Compound, Space group, Case, Functional, Remark, Result
HZO, "Pc, No. 7", "Sb_{Hf}, net magnetization 0 μB (q = +1), 1 μB (q = 0)", HISS, one charge is never the lowest (negative U); such values missed their lab check, vertical emission energy for radiative electron capture at charge state +1 0.36 eV; vertical photoionization energy for electron emission from charge state 0 3.87 eV
Al(CH3)2Cl on Al/Cu-terminated θ-CuAl2(101), -, -, detailed balance with unit sticking on r2SCAN+rVV10//rev-vdW-DF2, the same calculation in rev-vdW-DF2 missed its lab check on binding energies, log10 k_des (s⁻¹) at 200 °C 1.8; log10 k_des (s⁻¹) at 300 °C 4.4; log10 k_des (s⁻¹) at 400 °C 6.2